gallium in silicon (001) strained by −2.3% and exposed to antimony at Δμ = −0.02 eV | r2SCAN meta-GGA | surface energy 0.339 J/m² | clearing potential -1.01 eV | distance to a phase boundary 0.99 eV | segregation energy -0.355 eV